Computed values

When the (10-11) surface plane of rhombohedral Pt2PdGe4 (R-3m, No. 166) (10.2 Å thick film) is calculated with GAM (remark: doubtful: it includes the strain energy of another functional's geometry), the surface energy σ is 0.43 J/m². We ran GGA-PBEsol on tetragonal SrRu2GeAs (I4mm, No. 107) and found that its density of states N(E) averaged over approximately EF ± 0.2 eV is 0.508 states/eV per atom, its G_VRH is 62.61 GPa, its modulus of elasticity (Hill average) is 154.9 GPa, its stiffness matrix element C11 is 206.1 GPa, its stiffness matrix element C12 is 79.76 GPa and its stiffness matrix element C13 is 58.25 GPa. We ran HSE06 hybrid DFT on perovskite barium stannate and found that its calculated VBM–CBM gap is 2.48 eV. In experiments on BaSnO3 (Pm-3m), the band gap is 2.99 eV (cubic perovskite, single crystal, 297 K, indirect, optical transmission). We ran GGA-PBEsol on orthorhombic Hf3PAs (Cmcm, No. 63) and found that its density of states N(E) averaged over approximately EF ± 0.4 eV is 0.540 states/eV per atom. We ran HSE06 hybrid DFT on the Cd_Ga defect (site 3 of 4) in orthorhombic Ga6PSb5 (Pmm2, No. 25) (1/24 substitution) and found that its calculated largest energy gap near the Fermi level is 0.390 eV and its calculated energy gap between occupied and unoccupied states is 0.000 eV. We ran HSE06 hybrid DFT on the Ta_Ti defect (next to 8 Ir and 4 Ti) in monoclinic Ti5MnIr6 (P2/m, No. 10) (1/10 substitution) (remark: not the ground state) and found that its density of states N(E) averaged over approximately EF ± 0.4 eV is 0.358 states/eV per atom, its spin polarisation of the electronic states near the Fermi level is -7.91 %, its total spin moment ms of the cell is 9.939 Bohr magnetons and its largest atomic spin magnetic moment is 4.280 Bohr magnetons. When the (010) surface plane of monoclinic Hg2ZnSeTe2 (Cm, No. 8) (6.6 Å thick film) is calculated with PBEsol+D3 (remark: doubtful: it includes the strain energy of another functional's geometry), the surface energy σ is 0.47 J/m². When a neutral O vacancy (next to 1 B and 1 P) in SrBPO5 (P3121) (24-atom cell) is calculated with TPSS, the calculated largest energy gap near the Fermi level is 5.403 eV and the calculated energy gap between occupied and unoccupied states is 5.403 eV.